Simulation summary

DFT (r2SCAN) run on double perovskite AlCa₂NbO₆ finished: shear modulus μ = 111 GPa, modulus of elasticity in tension = 277 GPa
DFT (r2SCAN) run on tetragonal perovskite Br₂CsIPb (P4/mbm) finished: shear modulus μ = 8 GPa, modulus of elasticity in tension = 22 GPa
DFT (r2SCAN) run on SrZnSb2 (Pnma) finished: shear modulus μ = 24 GPa, modulus of elasticity in tension = 61 GPa
DFT (r2SCAN) run on AlFe₈Zr₃ (R3m) finished: shear modulus μ = 79 GPa, modulus of elasticity in tension = 200 GPa